{"formula": "Ti2NaS4", "sg": "R-3m", "xc": "r²SCAN", "ΔH_f [eV per atom]": -1.6}
{"formula": "NaV2HSe2", "sg": "C2/m", "xc": "r2SCAN+rVV10", "ΔH_f [eV per atom]": -0.9}
{"formula": "CaZnF4", "sg": "I41/a", "xc": "r²SCAN", "ΔH_f [eV per atom]": -3.4}
{"formula": "Fe2NiLi2O5", "sg": "Cmcm", "xc": "r2SCAN+U", "ΔH_f [eV per atom]": -1.8}
{"formula": "BiBeHf", "sg": "R-3m", "xc": "r²SCAN", "ΔH_f [eV per atom]": -0.1}
{"formula": "Fe4F13", "sg": "C2", "xc": "r2SCAN+U", "ΔH_f [eV per atom]": -2.4}
{"formula": "Ti6O13H2", "sg": "C2/m", "xc": "r2SCAN+rVV10", "ΔH_f [eV per atom]": -3.0}
{"formula": "HB3O5", "sg": "P21", "xc": "r²SCAN", "ΔH_f [eV per atom]": -2.3}
{"formula": "VO2H", "sg": "Pna21", "xc": "r2SCAN+rVV10", "ΔH_f [eV per atom]": -2.1}
{"formula": "Mo3WO12", "sg": "Pm", "xc": "r²SCAN", "ΔH_f [eV per atom]": -2.1}
{"formula": "TaCuLi2Se4", "sg": "P-42m", "xc": "r2SCAN+rVV10", "ΔH_f [eV per atom]": -0.9}
{"formula": "BiPd5Mg", "sg": "P4/mmm", "xc": "r²SCAN", "ΔH_f [eV per atom]": -0.4}